Simulation summary

Zn2TaN3 (Cmc21) by r²SCAN → largest longitudinal e 0.75 C/m², largest longitudinal d 5.2 pC/N, largest shear d 8.0 pC/N, size of hydrostatic d 0.6 pC/N, largest longitudinal g 44.7 mV m/N, largest thickness coupling k2 2.0 %
Al9FeMg3Si5 (P-62m, no. 189) by r²SCAN → highest mode slope 6.5 cm-1/GPa, highest mode Gruneisen parameter 1.48, least Gruneisen parameter of modes from 50 cm-1 0.9, bulk modulus 90 GPa